trigonal GaAl5P6 [No. 157], neutral P monovacancy (site 1 of 3), 36-atom cell; DFT-r2SCAN; average outward movement of the atoms coordinating the defect site -0.167 Å; maximum displacement of a host atom from its unrelaxed position 0.249 Å
Mg6ZnIn2 [P-62m], neutral In vacancy, 27-atom cell; DFT-r2SCAN; average outward movement of the atoms coordinating the defect site -0.047 Å; maximum displacement of a host atom from its unrelaxed position 0.129 Å
Sr3CaAg4 [P4/mmm], neutral Sr vacancy (site 2 of 3), 32-atom cell; DFT-r2SCAN; average outward movement of the atoms coordinating the defect site -0.265 Å; maximum displacement of a host atom from its unrelaxed position 2.293 Å
monoclinic MgSc6HfN8 [No. 12], neutral N monovacancy (next to 2 Hf and 4 Sc), 48-atom cell; DFT-r2SCAN; average outward movement of the atoms coordinating the defect site 0.078 Å; maximum displacement of a host atom from its unrelaxed position 0.118 Å
tetragonal TaSi2C3 [No. 119], neutral Si monovacancy, 30-atom cell; DFT-r2SCAN; average outward movement of the atoms coordinating the defect site 0.287 Å; maximum displacement of a host atom from its unrelaxed position 0.406 Å
monoclinic Ba8RhAu2Cu [No. 10], neutral Au monovacancy, 24-atom cell; DFT-r2SCAN; average outward movement of the atoms coordinating the defect site 0.044 Å; maximum displacement of a host atom from its unrelaxed position 0.095 Å
orthorhombic BaGa2Se2Te2 [No. 66], neutral Te monovacancy, 42-atom cell; DFT-r2SCAN; average outward movement of the atoms coordinating the defect site -0.330 Å; maximum displacement of a host atom from its unrelaxed position 0.426 Å
triclinic ordered PbS0.125Te0.875 [No. 2], neutral Te monovacancy (site 4 of 4), 32-atom cell; DFT-HSE06; average outward movement of the atoms coordinating the defect site -0.089 Å; maximum displacement of a host atom from its unrelaxed position 0.455 Å
ZrTaC2 [P3m1], neutral Zr vacancy (site 2 of 3), 36-atom cell; DFT-r2SCAN; average outward movement of the atoms coordinating the defect site 0.104 Å; maximum displacement of a host atom from its unrelaxed position 0.118 Å
cubic Ba2TiTaO6 [No. 225], neutral Ba monovacancy, 40-atom cell; DFT-r2SCAN; average outward movement of the atoms coordinating the defect site 0.043 Å; maximum displacement of a host atom from its unrelaxed position 0.069 Å
orthorhombic Pt5PdZn2 [No. 55], neutral Zn-on-Pt antisite defect (site 3 of 3), 32-atom cell; DFT-r2SCAN; average outward movement of the atoms coordinating the defect site -0.018 Å; maximum displacement of a host atom from its unrelaxed position 0.074 Å
trigonal Ba3Ti2InO9 [No. 164], neutral Ti monovacancy, 30-atom cell; DFT-r2SCAN; average outward movement of the atoms coordinating the defect site 0.247 Å; maximum displacement of a host atom from its unrelaxed position 0.387 Å
monoclinic K2CdAsH [No. 11], neutral H monovacancy, 30-atom cell; DFT-HSE06; average outward movement of the atoms coordinating the defect site -0.007 Å; maximum displacement of a host atom from its unrelaxed position 0.067 Å
monoclinic BaTiAs2O8 [No. 12], neutral O monovacancy (site 2 of 3), 36-atom cell; DFT-r2SCAN; average outward movement of the atoms coordinating the defect site -0.204 Å; maximum displacement of a host atom from its unrelaxed position 0.360 Å
orthorhombic Pt7Cu5 [No. 25], neutral Pt monovacancy (site 5 of 5), 36-atom cell; DFT-r2SCAN; average outward movement of the atoms coordinating the defect site -0.054 Å; maximum displacement of a host atom from its unrelaxed position 0.062 Å
orthorhombic Au6Ag5Cu [No. 71], neutral Au monovacancy (next to 6 Ag, 4 Au and 2 Cu), 36-atom cell; DFT-r2SCAN; average outward movement of the atoms coordinating the defect site -0.049 Å; maximum displacement of a host atom from its unrelaxed position 0.226 Å
K2ScSbTe4 [P2/m], neutral Sc-on-Sb antisite, 32-atom cell; DFT-r2SCAN; average outward movement of the atoms coordinating the defect site -0.090 Å; maximum displacement of a host atom from its unrelaxed position 0.104 Å
monoclinic Co5NiAg2 [No. 8], neutral Co monovacancy (site 1 of 5), 24-atom cell; DFT-PBEsol; average outward movement of the atoms coordinating the defect site -0.014 Å; maximum displacement of a host atom from its unrelaxed position 0.107 Å
tetragonal Sc2PtPd [No. 123], neutral Pd monovacancy, 32-atom cell; DFT-r2SCAN; average outward movement of the atoms coordinating the defect site -0.043 Å; maximum displacement of a host atom from its unrelaxed position 0.043 Å
trigonal HfTi2C2N [No. 156], neutral N-on-C antisite defect (next to 6 Ti), 54-atom cell; DFT-r2SCAN; average outward movement of the atoms coordinating the defect site 0.012 Å; maximum displacement of a host atom from its unrelaxed position 0.026 Å
Pt7ZnSi2 [I4/mmm], neutral Zn-on-Pt antisite (4-fold site), 30-atom cell; DFT-r2SCAN; average outward movement of the atoms coordinating the defect site 0.101 Å; maximum displacement of a host atom from its unrelaxed position 0.120 Å
Fr3IrF6 [Fm-3m], neutral F vacancy, 30-atom cell; DFT-r2SCAN; average outward movement of the atoms coordinating the defect site 0.146 Å; maximum displacement of a host atom from its unrelaxed position 0.595 Å
orthorhombic Ga6AlP3As4 [No. 44], neutral As-on-P antisite defect (site 3 of 3), 28-atom cell; DFT-PBEsol; average outward movement of the atoms coordinating the defect site 0.060 Å; maximum displacement of a host atom from its unrelaxed position 0.061 Å
BaSrGe2 [Pmc21], neutral Sr vacancy, 32-atom cell; DFT-r2SCAN; average outward movement of the atoms coordinating the defect site 0.095 Å; maximum displacement of a host atom from its unrelaxed position 0.193 Å